Within HISS, an undercoordinated C atom substituting for Si in the topmost layer and bonded only to three C near the boundary between SiO2 and the polar faces of 4H-SiC (model 4) (0.9 Å into the 4H-SiC from interface 1, the Si face, (0001), of 4H-SiC against SiO2, total charge 0, reaction: C-H + H2O → C-OH + H2) (remark: one path at one site in one model; not checked against measurements) is found to have an initial state (IS) energy with the noninteracting neutral passivated defect and H2O gas molecule as the reference of 0.21 eV and a transition-state energy E_TS referenced to the isolated neutral passivated dangling bond and H2O(g) of 5.37 eV.
Within r2SCAN ΔSCF on r2SCAN+rVV10 geometries, a Si atom (bonded to 3 H and N; one of 3 alike) of intact adsorbed trisilylamine on F-terminated amorphous Al2O3 (7.2 F nm⁻²) (surface coverage 0.90 nm⁻²) (remark: its lab check passed, but had no case like this; one small patch, and a learned potential made the glass; the surface is metastable, as it has a lower form) is found to have a Si 2p3/2 core-electron binding energy (CEBE) from the adsorbate-free substrate's vacuum level on a scale anchored to one measured line of 107.91 eV.